First-principles data

At the rev-vdW-DF2 level, the reaction SiIN(CH3)2* → N(CH3)2* + SiI* on Si-terminated tetragonal WSi2(112) shows a r(N···Si) of the scissile bond in the transition structure of 2.47 Å, a TS imaginary mode frequency with a frozen slab (absolute value) of 28 cm⁻¹, a net charge on the adsorbate at the saddle point (Bader partitioning) of -0.74 e and a zero-point vibrational energy correction to the forward reaction barrier of -0.04 eV. According to rev-vdW-DF2, *SiI2N(C(CH3)(NCH3))(CH3) → *Me-amd + *SiI2 on RuSi(110) (CsCl type, Ru/Si-term.) (Me-amd: N,N'-dimethylacetamidinate) (remark: further bonds break past the saddle) has a r(N···Si) of the scissile bond in the transition structure of 2.73 Å, a TS imaginary mode frequency with a frozen slab (absolute value) of 88 cm⁻¹, a net charge on the adsorbate at the saddle point (Bader partitioning) of -0.48 e and a zero-point vibrational energy correction to the forward reaction barrier of -0.02 eV. At the rev-vdW-DF2 level, the reaction SiH2N(CH3)2* → N(CH3)2* + SiH2* on Si-terminated Mo5Si3(110) shows a r(N···Si) of the scissile bond in the transition structure of 2.69 Å, a TS imaginary mode frequency with a frozen slab (absolute value) of 180 cm⁻¹, a net charge on the adsorbate at the saddle point (Bader partitioning) of -0.65 e and a zero-point vibrational energy correction to the forward reaction barrier of -0.04 eV. According to rev-vdW-DF2, the formation of SiCl2* and iPr-AMD* from SiCl2N(C(CH3)(NCH(CH3)2))(CH(CH3)2)* on δ-Ni2Si(100) terminated by nickel (unit cell edges b < a < c) (iPr-amd: N,N'-diisopropylacetamidinate) has a r(N···Si) of the scissile bond in the transition structure of 2.28 Å, a TS imaginary mode frequency with a frozen slab (absolute value) of 92 cm⁻¹, a net charge on the adsorbate at the saddle point (Bader partitioning) of -0.13 e and a zero-point vibrational energy correction to the forward reaction barrier of -0.02 eV. At the rev-vdW-DF2 level, the reaction SiHN(C(CH3)(NCH(CH3)2))(CH(CH3)2)* → iPr-amd* + SiH* on Co(0001) (iPr-amd: N,N'-diisopropylacetamidinate) shows a r(N···Si) of the scissile bond in the transition structure of 2.61 Å, a TS imaginary mode frequency with a frozen slab (absolute value) of 103 cm⁻¹, a net charge on the adsorbate at the saddle point (Bader partitioning) of -0.09 e and a zero-point vibrational energy correction to the forward reaction barrier of -0.06 eV. At the rev-vdW-DF2 level, the dissociation of SiN(C(CH3)(NCH3))(CH3)* into Me-amd* and Si* on the Rh(111) surface (Me-amd: N,N'-dimethylacetamidinate) shows a r(N···Si) of the scissile bond in the transition structure of 2.43 Å, a TS imaginary mode frequency with a frozen slab (absolute value) of 146 cm⁻¹, a net charge on the adsorbate at the saddle point (Bader partitioning) of 0.53 e and a zero-point vibrational energy correction to the forward reaction barrier of -0.04 eV. According to rev-vdW-DF2, the elementary step SiHN(C(CH3)(NCH3))(CH3)* → SiH* + Me-amd* on the (111) surface of nickel (Me-amd: N,N'-dimethylacetamidinate) has a r(N···Si) of the scissile bond in the transition structure of 2.54 Å, a TS imaginary mode frequency with a frozen slab (absolute value) of 131 cm⁻¹, a net charge on the adsorbate at the saddle point (Bader partitioning) of 0.20 e and a zero-point vibrational energy correction to the forward reaction barrier of -0.03 eV. According to rev-vdW-DF2, SiF3N(CH3)2(a) → N(CH3)2(a) + SiF3(a) at the Si-terminated NbSi2(10-12) surface (remark: DFT didn't follow the whole path) has a r(N···Si) of the scissile bond in the transition structure of 1.87 Å, a TS imaginary mode frequency with a frozen slab (absolute value) of 68 cm⁻¹, a net charge on the adsorbate at the saddle point (Bader partitioning) of -0.32 e and a zero-point vibrational energy correction to the forward reaction barrier of -0.02 eV. According to rev-vdW-DF2, the surface reaction SiH2N(C(CH3)(NCH(CH3)2))(CH(CH3)2)(ads) → iPr-amd(ads) + SiH2(ads) on the Ni/Si termination of NiSi(111) (iPr-amd: N,N'-diisopropylacetamidinate) has a r(N···Si) of the scissile bond in the transition structure of 2.24 Å, a TS imaginary mode frequency with a frozen slab (absolute value) of 106 cm⁻¹, a net charge on the adsorbate at the saddle point (Bader partitioning) of -0.53 e and a zero-point vibrational energy correction to the forward reaction barrier of -0.06 eV. According to rev-vdW-DF2, the reaction SiN(CH3)2* + H* → HN(CH3)2* + Si* on Si-terminated Mo3Si(110) has a r(N···Si) of the scissile bond in the transition structure of 3.33 Å, a forming N-H bond distance at the TS of 1.58 Å, a TS imaginary mode frequency with a frozen slab (absolute value) of 1209 cm⁻¹, a net charge on the adsorbate at the saddle point (Bader partitioning) of -0.74 e and a zero-point vibrational energy correction to the forward reaction barrier of -0.12 eV. At the rev-vdW-DF2 level, the reaction SiIN(CH3)2* → N(CH3)2* + SiI* on Si/Ti-terminated C54-TiSi2(131) (axes a < b < c) (remark: the barrier may be far too high, as the path may not begin at the reactant's lowest pose) shows a r(N···Si) of the scissile bond in the transition structure of 3.63 Å, a TS imaginary mode frequency with a frozen slab (absolute value) of 42 cm⁻¹, a net charge on the adsorbate at the saddle point (Bader partitioning) of -0.64 e and a zero-point vibrational energy correction to the forward reaction barrier of -0.08 eV. At the rev-vdW-DF2 level, the reaction SiIN(CH3)2* → N(CH3)2* + SiI* on Si-terminated TaSi2(10-12) shows a r(N···Si) of the scissile bond in the transition structure of 2.78 Å, a TS imaginary mode frequency with a frozen slab (absolute value) of 99 cm⁻¹, a net charge on the adsorbate at the saddle point (Bader partitioning) of -0.94 e and a zero-point vibrational energy correction to the forward reaction barrier of -0.05 eV.